Computed values

When the (101) Rb₂WS₄ surface [#62] (outermost layer Rb, subsurface 2 S and S) is calculated with r2SCAN+rVV10, the specific surface energy is 0.30 J/m^2. We ran r2SCAN with HSE06 band edges on V(O) in ilmenite MgTiO₃ (under the most favorable growth conditions for the defect) (remark: further charges may be stable) and found that its formation energy with the Fermi level at midgap is -0.68 eV.